First-principles data

Q: What does HSE06 give for Sn_As in Al2Cs2As2O9 (space group #2) (1 in 8) (remark: doubtful: two programs disagree under PBEsol)?
A: The substitution energy is 2.73 eV.

Task: estimate the LDA result for Pb_Al in AlAg2KF6 (space group #148) (1 in 4) (remark: doubtful: it includes the strain energy of another functional's geometry).
Answer: substitution energy 6.96 eV

Q: What does HSE06+D3(BJ) give for P_S (site 4 of 4) in MoW3S4Se2Te2 (space group #156) (1 in 16) (remark: doubtful: it includes the strain energy of another functional's geometry)?
A: The substitution energy is 1.49 eV.

Q: What does MS0 give for Ca_In in antiperovskite InTi3N (1 in 8) (remark: doubtful: it includes the strain energy of another functional's geometry)?
A: The substitution energy is 3.15 eV.

Q: What does PBEsol give for Ta_Zr in monoclinic zirconium(IV) molybdate (space group #15) (1 in 4)?
A: The substitution energy is 2.39 eV.

Q: What does HSE06 give for Ir_W in AlWO4 (space group #12) (1 in 6)?
A: The substitution energy is 4.33 eV.

Q: What does MACE-MPA-0+D3(BJ) (machine-learned potential) give for Cl_S (site 4 of 7) in Zn6Mg2S7Se (space group #156) (1 in 21)?
A: The substitution energy is 0.15 eV.

Q: What does rev-vdW-DF2 give for Br substituting for S (site 2 of 3) in SnPtS3Te (space group P3m1) (1 in 12)?
A: The substitution energy is 0.55 eV.